DFT results

With r2SCAN on r2SCAN+rVV10 geometries, we obtain for a surface Ru atom (bonded to 9 Ru, and to 2 C of the adsorbate; 0.2 Å above the adsorbate-free surface's top heavy atom) beside intact adsorbed 1,3-dimethylimidazol-2-ylidene on adsorbate-free Ru (0001) facet (coverage 0.99 × 10¹⁴ cm⁻²) a Bader charge on Ru in the ground state of 0.05 e and a Bader charge of Ru with the core hole (hole charge included) of -0.23 e.